Calculated properties

DFT (PBEsol) gives CsSr₂NaCl₆ in R3, No. 146 a formation energy of -2.28 eV per atom.
SevenNet-0+D3(BJ) (machine-learned potential) predicts that KCsH₂I₄ in I422, No. 97 has a formation energy of -0.98 eV per atom.
DFT (PBEsol) gives LiCa2PO in P4/mmm a calculated band gap of 0.37 eV.
MACE-MPA-0+D3(BJ) (machine-learned potential) predicts that BiSb3Te4Br4 in Cm has a bulk modulus of 20 GPa.
DFT (r2SCAN) predicts that Al₄In₃P₄Sb₃ in R3m, No. 160 has a formation energy of -0.33 eV per atom.
DFT (r2SCAN) gives Pt₄Cu in I4/m, No. 87 (biaxially strained by +1.6% in the (001) plane, cell otherwise fixed) a mean distance to the nearest neighbour of 2.724 Å, a shortest distance from Cu to its first shell of neighbours of 2.754 Å and a longest distance from Cu to its first shell of neighbours of 2.775 Å.
SCAN+rVV10 gives cinnabar (mercury sulfide) in P3₂21, No. 154 (+1.5% [0001] uniaxial strain) an energy relative to the unstrained cell of 0.666 meV/atom and a uniaxial stress, positive in tension of 0.610 GPa.
MACE-MPA-0 (machine-learned potential) predicts that MgBaSe₂ in P6₃/mmc, No. 194 has an elastic constant C44 of 24.80 GPa, a Poisson's ratio (Hill average) of 0.314, a longitudinal speed of sound in a polycrystal of 4.032 km/s, a transverse speed of sound in a polycrystal of 2.099 km/s and an elastic Debye temperature of 229.7 K.